Simulation summary

Cl on N's site in a stack of monoclinic ZrO2(010) between TiN(001) electrodes with 5.5 more O per nm², in the electrode's outer plane at interface 1, at a site bonded to 5 Ti, 9.2×10¹³ per cm² / r2SCAN meta-GGA (remark: one site in one model; includes a wider rearrangement of the stack; another form of the defect shifts it differently; only its sign was checked against measurements) / Δφbn (positive if EWF rises): -0.09 eV
SiMe3(NEt2) adsorbed on Co(0001), with a full layer of H in fcc hollows, coverage 1.19 per nm², intact / r2SCAN+rVV10 (remark: not checked against measurements) / electronic adsorption energy ΔE_ads, exothermic negative: -0.68 eV
bixbyite In2O3 (Ia-3), Si on In's site next to interstitial O, charge +2, spin 1/2, on the In site with 6 O at a mean 2.19 Å, about C1 symmetry, nucleus: In with 6 O at 2.11 to 2.21 Å, 2.6 Å from the atom with the most spin / r2SCAN on HSE06 geometries (remark: the isotropic part lacks core polarization) / A_iso(¹¹⁵In): -22.1 MHz / axial hyperfine parameter b for indium-115 (with A∥ = a + 2b): -0.71 MHz
InGaZnO4 (R3m) with Nb on 11.1% of the In sites (1.4×10²¹ cm⁻³), crystal with Ga and Zn in separate layers, periodic array of neutral dopants, at the undoped r2SCAN lattice, site symmetry m, no spin-orbit coupling / TASK on r2SCAN geometries (remark: not checked against measurements; another form is close in energy, and other methods may prefer it; dopant states pin the Fermi level, so the carrier count is an estimate) / EF relative to the CB edge (undoped host, rigid bands, equal number of added electrons): 0.960 eV / Fermi-level DOS of the undoped crystal in the rigid-band approximation (RBA) at the same electron density n: 1.6e+21 per eV per cm³
the gas-phase reaction Zr(OEt)4 → ZrH(OEt)3 + MeCHO / ωB97M(2)//PBE0-D3(BJ) (remark: not checked against measurements) / reaction enthalpy ΔHr at T = 298 K: 228.7 kJ mol⁻¹
the gas-phase reaction SiMe3(nPr) → SiHMe3 + propene / PBE0-D3(BJ) (remark: not checked against measurements) / reaction enthalpy ΔHr at T = 298 K: 128.2 kJ mol⁻¹ / ΔS_rxn at 298 K and 1 bar: 163 J/(mol K)
C54-titanium disilicide, Zn at the Ti position (Zn_Ti) / DFT (PBEsol) (remark: not checked against measurements) / lowest eigenvalue of the elastic dipole tensor (positive for lattice expansion): -1.6 eV / intermediate eigenvalue of the elastic dipole tensor (positive for lattice expansion): 2.1 eV / highest principal component of the elastic dipole tensor, P_max (positive for expansion of the host): 4.7 eV
an O vacancy with added H near the interface of amorphous Al2O3 on amorphous InGaZnO4, 1.5 Å into the amorphous InGaZnO4 from interface 1 / r2SCAN meta-GGA (remark: one site in one model; a nearby site is lower; a lower state of another sort isn't counted; a lower structure may be missing; the passivant doesn't stay bonded at the defect; not checked against measurements) / H binding energy with EF at the valence band edge of a-InGaZnO4 (free-atom reference, positive = bound): 4.66 eV / E_bind of H (isolated-atom reference, positive = stable against loss of the atom), EF at mid-gap of amorphous InGaZnO4: 3.90 eV / Eb(H) at EF = EC of a-InGaZnO4 (vs. free H atom, Eb > 0 means bound): 3.15 eV